Computed values

B3Al3P5As (space group Pmm2), neutral P-on-Al antisite (next to 4 P), 24-atom cell, from the pure elements by PET-OMat-S (machine-learned potential) => formation enthalpy 2.39 eV
Hf$_{2}$Se$_{3}$Te (space group Cm), atomically thin sheet, 1 monolayer by vdW-DF-C09 (remark: doubtful) => DOS near E$_{F}$ (about ±0.2 eV) 0.099 states/eV per atom